scalar-relativistic ωB97M-V predicts that an isolated pair of neutral Pd and Te atoms (lowest electronic state found, spin-unrestricted) (remark: unlike r2SCAN's) has a net number of unpaired spins (0.5 Å apart) of 2.
scalar-relativistic r²SCAN predicts that an isolated pair of neutral Pb and Bi atoms (lowest electronic state found, spin-unrestricted) has a net number of unpaired spins (1.8 Å apart) of 1, a net number of unpaired spins (2 Å apart) of 1, a net number of unpaired spins (2.2 Å apart) of 1, a net number of unpaired spins (2.4 Å apart) of 1 and a net number of unpaired spins (2.6 Å apart) of 1.
scalar-relativistic PBE0 gives an isolated pair of neutral F and Al atoms (lowest electronic state found, spin-unrestricted) (remark: unlike r2SCAN's) a net number of unpaired spins (0.1 Å apart) of 4.
scalar-relativistic r²SCAN predicts that an isolated neutral Mo–Re atom pair (different orbitals for different spins, lowest state found) has a net number of unpaired spins (0.35 Å apart) of 1, a net number of unpaired spins (0.45 Å apart) of 3, a net number of unpaired spins (0.5 Å apart) of 3, a net number of unpaired spins (0.6 Å apart) of 3, a net number of unpaired spins (0.7 Å apart) of 3 and a net number of unpaired spins (0.8 Å apart) of 3.
scalar-relativistic Hartree-Fock gives an isolated neutral He–Cs atom pair (different orbitals for different spins, lowest state found) (remark: unlike r2SCAN's) a net number of unpaired spins (0.15 Å apart) of 3.
scalar-relativistic r²SCAN gives an isolated pair of neutral Be and Ni atoms (lowest electronic state found, spin-unrestricted) a net number of unpaired spins (0.1 Å apart) of 2, a net number of unpaired spins (0.125 Å apart) of 2, a net number of unpaired spins (0.15 Å apart) of 2, a net number of unpaired spins (0.2 Å apart) of 2, a net number of unpaired spins (0.25 Å apart) of 2 and a net number of unpaired spins (0.3 Å apart) of 2.
scalar-relativistic LDA predicts that an isolated neutral Rb–Mo atom pair (different orbitals for different spins, lowest state found) (remark: unlike r2SCAN's) has a net number of unpaired spins (1.2 Å apart) of 1 and a net number of unpaired spins (2 Å apart) of 3.
scalar-relativistic r²SCAN predicts that neutral atomic rubidium in the gas phase (lowest unrestricted SCF solution found) has a net number of unpaired spins of 1 and a highest occupied orbital energy of -2.49 eV.
scalar-relativistic r²SCAN predicts that an isolated neutral Lu–W atom pair (different orbitals for different spins, lowest state found) has a net number of unpaired spins (0.4 Å apart) of 1, a net number of unpaired spins (0.45 Å apart) of 5, a net number of unpaired spins (0.5 Å apart) of 1, a net number of unpaired spins (0.6 Å apart) of 1, a net number of unpaired spins (0.7 Å apart) of 1 and a net number of unpaired spins (0.8 Å apart) of 1.
scalar-relativistic r²SCAN predicts that an isolated neutral Xe–Os atom pair (different orbitals for different spins, lowest state found) (remark: spin-contaminated, so the true ground state's may differ) has a net number of unpaired spins (2.2 Å apart) of 0.00.
scalar-relativistic ωB97M-V predicts that an isolated pair of neutral Ca and Ba atoms (lowest electronic state found, spin-unrestricted) (remark: unlike r2SCAN's) has a net number of unpaired spins (0.35 Å apart) of 4, a net number of unpaired spins (0.4 Å apart) of 0.00, a net number of unpaired spins (1 Å apart) of 2 and a net number of unpaired spins (1.4 Å apart) of 2.
scalar-relativistic r²SCAN predicts that an isolated pair of neutral Rh and Ag atoms (lowest electronic state found, spin-unrestricted) has a net number of unpaired spins (0.35 Å apart) of 4, a net number of unpaired spins (0.4 Å apart) of 4, a net number of unpaired spins (0.45 Å apart) of 6, a net number of unpaired spins (0.5 Å apart) of 4, a net number of unpaired spins (0.7 Å apart) of 0.00 and a net number of unpaired spins (0.8 Å apart) of 2.
scalar-relativistic MP2 gives an isolated neutral C–Sn atom pair (different orbitals for different spins, lowest state found) (remark: unlike r2SCAN's) a net number of unpaired spins (1.6 Å apart) of 0.00 and a net number of unpaired spins (1.8 Å apart) of 0.00.
scalar-relativistic r²SCAN gives an isolated neutral Mo–Ru atom pair (different orbitals for different spins, lowest state found) (remark: spin-contaminated, so the true ground state's may differ) a net number of unpaired spins (0.4 Å apart) of 2, a net number of unpaired spins (0.45 Å apart) of 0.00, a net number of unpaired spins (0.5 Å apart) of 0.00, a net number of unpaired spins (1.1 Å apart) of 0.00, a net number of unpaired spins (1.5 Å apart) of 2 and a net number of unpaired spins (1.6 Å apart) of 2.
scalar-relativistic r²SCAN gives an isolated neutral Ca–Ti atom pair (different orbitals for different spins, lowest state found) a net number of unpaired spins (0.5 Å apart) of 0.00, a net number of unpaired spins (0.6 Å apart) of 0.00, a net number of unpaired spins (0.7 Å apart) of 0.00, a net number of unpaired spins (0.8 Å apart) of 2, a net number of unpaired spins (1 Å apart) of 4 and a net number of unpaired spins (1.1 Å apart) of 4.
scalar-relativistic r²SCAN predicts that an isolated neutral Se–Sr atom pair (different orbitals for different spins, lowest state found) has a net number of unpaired spins (0.3 Å apart) of 0.00, a net number of unpaired spins (0.35 Å apart) of 0.00, a net number of unpaired spins (0.45 Å apart) of 0.00, a net number of unpaired spins (0.5 Å apart) of 0.00, a net number of unpaired spins (0.6 Å apart) of 2 and a net number of unpaired spins (0.7 Å apart) of 2.
scalar-relativistic MP2 gives an isolated neutral Na–Tl atom pair (different orbitals for different spins, lowest state found) (remark: unlike r2SCAN's) a net number of unpaired spins (0.5 Å apart) of 0.00, a net number of unpaired spins (1 Å apart) of 4, a net number of unpaired spins (2.6 Å apart) of 0.00 and a net number of unpaired spins (2.8 Å apart) of 0.00.
scalar-relativistic LDA predicts that an isolated pair of neutral Mn and Bi atoms (lowest electronic state found, spin-unrestricted) (remark: unlike r2SCAN's) has a net number of unpaired spins (1.2 Å apart) of 0.00, a net number of unpaired spins (1.3 Å apart) of 0.00, a net number of unpaired spins (1.4 Å apart) of 2, a net number of unpaired spins (1.5 Å apart) of 4, a net number of unpaired spins (1.6 Å apart) of 2 and a net number of unpaired spins (1.8 Å apart) of 2.
scalar-relativistic LDA gives an isolated pair of neutral Ru and Pt atoms (lowest electronic state found, spin-unrestricted) (remark: unlike r2SCAN's) a net number of unpaired spins (0.6 Å apart) of 2, a net number of unpaired spins (1.3 Å apart) of 0.00, a net number of unpaired spins (1.4 Å apart) of 0.00 and a net number of unpaired spins (1.8 Å apart) of 2.
scalar-relativistic CCSD(T) predicts that an isolated neutral Cl–Nb atom pair (different orbitals for different spins, lowest state found) (remark: less sure, as one determinant describes the pair poorly; unlike r2SCAN's) has a net number of unpaired spins (1.6 Å apart) of 2 and a net number of unpaired spins (1.8 Å apart) of 2.
scalar-relativistic Hartree-Fock predicts that an isolated neutral Li–Si atom pair (different orbitals for different spins, lowest state found) (remark: unlike r2SCAN's) has a net number of unpaired spins (0.4 Å apart) of 3 and a net number of unpaired spins (0.45 Å apart) of 3.
scalar-relativistic LDA gives an isolated neutral Cr–Te atom pair (different orbitals for different spins, lowest state found) (remark: unlike r2SCAN's) a net number of unpaired spins (0.3 Å apart) of 2, a net number of unpaired spins (1.1 Å apart) of 2, a net number of unpaired spins (1.2 Å apart) of 0.00, a net number of unpaired spins (1.3 Å apart) of 4, a net number of unpaired spins (1.4 Å apart) of 4 and a net number of unpaired spins (1.5 Å apart) of 2.
scalar-relativistic MP2 predicts that an isolated pair of neutral As and Hg atoms (lowest electronic state found, spin-unrestricted) (remark: unlike r2SCAN's) has a net number of unpaired spins (2.2 Å apart) of 1.
scalar-relativistic r²SCAN predicts that an isolated neutral Al–V atom pair (different orbitals for different spins, lowest state found) has a net number of unpaired spins (2.2 Å apart) of 6.